Task: estimate the r2SCAN result for ScTi5In2 in Amm2.
Answer: ρ × λ (worst axis) 32.6 ×10⁻¹⁶ Ω m² and transport spin polarization -22 %

Task: estimate the r2SCAN result for intermetallic ZrTiZnIn in P4mm.
Answer: number of 4d electrons per zirconium atom in filled states 3.4, E_F-referenced center of mass of the occupied Zr 4d partial DOS -1.56 eV, number of 3d electrons per titanium atom in filled states 3.0, E_F-referenced center of mass of the occupied Ti 3d partial DOS -1.44 eV, number of 3d electrons per zinc atom in filled states 9.9 and E_F-referenced center of mass of the occupied Zn 3d partial DOS -7.18 eV